Calculated properties

InSbS3 [Pnma] by HSE06+D3 -> calculated band gap 2.04 eV
SnGe2Si [I-42d] by r2SCAN -> calculated least direct gap 0.78 eV
sodium cadmium aluminum fluoride (NaCdAlF6) [No. 182] by r2SCAN+rVV10 -> net magnetic moment 0.00 μB/atom
Cd2Zn2Te3Se [No. 5] by HSE06+D3 -> volume 28.9 Å³/atom
CaYGaGeO6 [Pm], (12-1) surface by r2SCAN -> surface energy 1.43 J/m2
sodium tungsten oxide (NaWO3) [No. 2], (001) face by r2SCAN -> surface energy 0.43 J/m2
lanthanum gadolinium aluminum oxide (La4Gd12Al16O47) [No. 6] by r2SCAN (remark: the magnetic order is undecided) -> largest atomic moment 6.90 μB, magnetisation 0.39 T, lead of parallel spins over the best other order -1 meV per magnetic atom
cesium barium oxide (CsBa12O12) [No. 69] by r2SCAN+rVV10 -> volume 26.1 Å³/atom
thallium barium fluoride (Tl2Ba21F48) [No. 71] by r2SCAN -> volume 19.4 Å³/atom
monoclinic Ba2BiTaO6 (011) surface by r2SCAN (remark: perhaps lowered by a distortion) -> surface energy 0.65 J/m2
TiCuAg2 [P4/nmm] by r2SCAN -> formation energy -0.04 eV/atom
LiTa4Se8 [C2/m] by r2SCAN+rVV10 -> density 8.29 g/cm³, energy above competing phases -7 meV/atom, cohesive energy 5.38 eV/atom, states at Fermi level 0.33 per eV per atom
CaGe [Cmcm] by r2SCAN -> formation energy -0.74 eV/atom
Ag4Hg4V3O12(AsO4) [No. 5] by the study of doping limits (r2SCAN, against HSE06's band edges) -> p-type doping limit above the valence-band top 0.93 eV, n-type doping limit below the conduction-band bottom 1.15 eV, lower doping limit 0.93 eV
TiO2 (titanium dioxide) [No. 12] by r2SCAN -> density 3.77 g/cm³, energy above competing phases 21 meV/atom, cohesive energy 6.76 eV/atom; vs experiment: TiO2 (phase not stated): density 4.25 g/cm³ (theoretical density), cohesive energy 435 kcal/mol, or 6.29 eV per atom
Mg-W-Pt compound Mg2WPt9 [No. 123] by r2SCAN -> density 18.11 g/cm³, energy above competing phases -5 meV/atom, cohesive energy 5.74 eV/atom, states at Fermi level 0.60 per eV per atom